Computed values

gaseous W(CO)5(PMe3) (name: pentacarbonyl(trimethylphosphine)tungsten) was studied in ωB97X-D3(BJ), where its Hirshfeld charge of the tungsten atom equals -0.05 e, its minimum Hirshfeld fragment charge of one carbonyl ligand equals -0.07 e, its highest sum of the C and O Hirshfeld charges within one carbonyl ligand equals -0.04 e and its trimethylphosphine ligand Hirshfeld charge equals 0.27 e.